Simulation summary

[DFT (r2SCAN)] BiInSb2Te6 [Imm2]: lowest zone-center optical phonon frequency (negative if imaginary) = 23.21 cm⁻¹
[DFT (LDA)] monoclinic ordered Mg0.5Zn0.5SiAs2 [Pc]: me* = 0.29 mₑ
[GFN1-xTB (tight binding)] Ga5N4Sb [Imm2] (remark: doubtful: the cell isn't fully relaxed): volume per atom = 15 Å³ per atom
[hybrid DFT (HSE06)] Ag2ZnSnS4 [Pc], +0.75% biaxial strain in the (001) plane: lowest zone-center optical phonon frequency (negative if imaginary) = 37.88 cm⁻¹
[hybrid DFT (HSE06)] trigonal CsAgHfF6 [P312], strained +2.25% in shear between [1-100] and [11-20]: theoretical direct gap Eg,dir = 5.454 eV, energy difference ΔE with respect to the unstrained lattice = 0.199 meV per atom, stress in shear = 0.122 GPa
[DFT (r2SCAN)] orthorhombic strontium stannate (SrSnO3) [Imma], strained +1.5% in shear between [010] and [100] (remark: without LO-TO splitting): highest phonon wavenumber at q = 0 (without LO–TO splitting) = 764 cm⁻¹
[DFT (r2SCAN)] tetragonal TaVCr4Ga2 [I4/mmm] (remark: doubtful): ρ = 8.546 g/cc, mean nearest-neighbour (NN) spacing = 2.636 Å, lattice constant a = 5.967 Å, lattice parameter c = 6.323 Å, average of the 14 shortest interatomic distances from the Cr site = 2.810 Å
[r2SCAN+D3(BJ)] ZrS2 [R-3m], +0.5% biaxial strain in the (0001) plane: lowest zone-center optical phonon frequency (negative if imaginary) = 20.76 cm⁻¹
[SevenNet-l3i5 (machine-learned potential)] tetragonal LiBa2CuO4 [P4/mmm]: bulk modulus = 74 GPa
[DFT (r2SCAN)] Hf3TiPd2 [P4mm], -2.4% biaxial strain in the (001) plane, other dimensions held: mean nearest-neighbour (NN) spacing = 2.788 Å, shortest center-to-vertex distance in the Hf coordination polyhedron = 2.821 Å, distance from Hf to its farthest first-shell neighbor = 3.507 Å
[DFT-PBEsol] BeZn2CdSe4 [P-42m]: elastic tensor component C13 = 51.83 GPa, elastic tensor component C33 = 85.75 GPa, elastic tensor component C44 = 36.58 GPa, νH = 0.312, longitudinal sound velocity vl (polycrystalline) = 4.358 km/s, shear sound speed (polycrystalline) = 2.276 km/s
[r2SCAN+D3(BJ)-ATM] Na2ThBr5Cl [Cm]: mean high-frequency relative permittivity = 2.921, mean long-wavelength refractive index = 1.709